Calculated properties

## Ge3O9TlV in P-6c2
PBE+U results
lattice parameter a: 7.022 Å
unit cell dimension c: 10.04 Å

## La2O7TiZr in Cmc21, +1% [100] uniaxial strain
PBEsol results
total energy per atom referenced to zero strain: 0.448 meV atom⁻¹
uniaxial stress σ (positive in tension): 1.826 GPa

## ordered In0.75Al0.25N in Pm, +1% [100] uniaxial strain
PBEsol results
conduction-band effective mass: 0.06 m0

## B2Fe5Si in I4/mcm, -2.4% (001) biaxial strain
PET-OMat-S (machine-learned potential) results
atomic volume: 9 A^3/atom

## CSi7 in Amm2
PET-OMat-S (machine-learned potential) results
atomic volume: 18 A^3/atom

## Ga2InN2Sb in Imm2, -2% (001) biaxial strain
PBEsol results
remark: doubtful
total energy per atom referenced to zero strain: 6.852 meV atom⁻¹

## α-SnO in P4/nmm
PBE+D3(BJ) results
electronic density of states near the Fermi level (within about 0.2 eV): 0.041 states/eV per atom

## ordered Sc0.6In0.4N in R-3m, biaxially strained by +1.6% in the (0001) plane, cell otherwise fixed
PBEsol results
total energy per atom referenced to zero strain: 8.698 meV atom⁻¹
average in-plane stress (tensile positive): 7.472 GPa